| Formula | Symmetry | Functional | Result |
|---|---|---|---|
| NiSiAsP2 | Cm | r²SCAN | field gradient Vzz (As) 10.3 ×10²¹ V/m²; field gradient's asymmetry (As) 0.37; quadrupole coupling size (As) 77.4 MHz; highest NQR line (As) 39.6 MHz |
| Fe2 Nb1 O9 Sr3 | P$\bar{3}$m1, No. 164 | r2SCAN+U | states at the Fermi level per eV per atom of its element (Sr 4d) 0.001; states at the Fermi level per eV per atom of its element (Fe 3d) 0.14; states at the Fermi level per eV per atom of its element (Nb 4d) 0.024; states at the Fermi level per eV per atom of its element (O 2p) 0.10 |
| Al1 Ga2 Mg1 Sr1 | I$\bar{4}$m2, No. 119 | r²SCAN | field gradient Vzz (Al) -0.73 ×10²¹ V/m²; field gradient's asymmetry (Al) 0.00; quadrupole coupling size (Al) 2.58 MHz; highest NQR line (Al) 0.774 MHz |
| RbLiPaS3 | Cmcm | r2SCAN+rVV10 | band centre from the valence band top (filled shells, S 3p) -3.44 eV |
| Ag4 La1 Sn4 Y2 | Immm, No. 71 | r²SCAN | reflectance (450 nm) 52 %; reflectance (550 nm) 49 %; reflectance (633 nm) 49 %; reflectance (650 nm) 48 % |
| Ag2 Au1 La3 | P4/mmm, No. 123 | r²SCAN | unscreened plasma energy of free electrons 4.86 eV; least unscreened plasma energy over polarisations 4.48 eV; lowest plasmon 10.66 eV; plasmonic quality −ε1/ε2 at 633 nm 0.17; sunlight absorbed by an opaque piece 40 %; daylight through a 10 nm film 32 % |
| Cu1 Nb5 Rh4 | P4/mmm, No. 123 | r²SCAN | mean Bader basin volume (Nb) 13.9 Å³; mean Bader basin volume (Rh) 17.5 Å³; mean Bader basin volume (Cu) 15.1 Å³ |
| F12 Rb6 Sn1 | R$\bar{3}$, No. 148 | r²SCAN | resistivity times mean free path along worst axis 350 ×10⁻¹⁶ Ω m²; spin polarisation of current -100 % |